Calculated properties

Q: What does PBEsol give for the Si vacancy on Si-terminated FeB-type TiSi(110) (top atoms shifted to the lowest form found in the cut's own cell) (remark: not checked against measurements; uses lower magnetic states in which it wasn't relaxed; this form of the face wouldn't be stable in equilibrium)?
A: The effective formation energy at 300 °C relative to the stoichiometric bulk crystal is 0.18 eV.

Task: estimate the r2SCAN result for the Si adatom on Si-terminated fluorite CoSi2(111) (ideal cut, lowest-energy termination) (remark: not checked against measurements; its lowest form is Si on Co's site plus Co adatom; this ideal face wouldn't be stable in equilibrium).
Answer: effective formation energy at 300 °C relative to the stoichiometric bulk crystal -0.60 eV

Task: estimate the PBEsol result for Sc on Si's site paired with one Si vacancy in scandium monosilicide (space group Cmcm) (remark: the same calculation in r2SCAN missed its lab check on diffusion in compounds).
Answer: effective formation energy at 300 °C and exact stoichiometry 5.19 eV

Task: estimate the PBEsol result for a W vacancy (V_W) in Al5W (space group P6322) (remark: the same calculation in r2SCAN missed its lab check on diffusion in compounds).
Answer: effective formation energy at 300 °C and exact stoichiometry 2.10 eV

Q: What does RPBE give for interstitial Al (Al_i) in ZrAl (space group Cmcm) (remark: not checked against measurements)?
A: The effective formation energy at 300 °C and exact stoichiometry is 2.52 eV.

Task: estimate the RPBE result for the Zr vacancy on Al-terminated D023 Al3Zr(110) (ideal cut, lowest-energy termination) (remark: not checked against measurements; its lowest form is Al vacancy plus Al on Zr's site).
Answer: effective formation energy at 300 °C relative to the stoichiometric bulk crystal 1.72 eV

Task: estimate the PBEsol result for an Al vacancy (V_Al) in Zr4Al3 (space group P6/mmm) (remark: the same calculation in r2SCAN missed its lab check on diffusion in compounds).
Answer: effective formation energy at 300 °C and exact stoichiometry 2.05 eV

Q: What does r2SCAN give for Rh on Al's site paired with one Al vacancy in rhodium aluminide (space group Pm-3m) (remark: this method missed its lab check on diffusion in compounds)?
A: The effective formation energy at 300 °C and exact stoichiometry is 3.60 eV.

Q: What does r2SCAN give for Lu vacancy in Al2Lu (space group Fd-3m) (remark: this method missed its lab check on diffusion in compounds)?
A: The effective formation energy at 300 °C and exact stoichiometry is 1.91 eV.

Task: estimate the PBEsol result for the Si adatom on Si-terminated W5Si3-type W5Si3(100) (ideal cut, lowest-energy termination) (remark: not checked against measurements).
Answer: effective formation energy at 300 °C relative to the stoichiometric bulk crystal 0.55 eV

Q: What does RPBE give for the Nb vacancy on Al-terminated D022 Al3Nb(110) (ideal cut, lowest-energy termination) (remark: not checked against measurements)?
A: The effective formation energy at 300 °C relative to the stoichiometric bulk crystal is 2.14 eV.

Task: estimate the RPBE result for interstitial Ni (Ni_i) in Ni2Al3 (space group P-3m1) (remark: not checked against measurements).
Answer: effective formation energy at 300 °C and exact stoichiometry 0.52 eV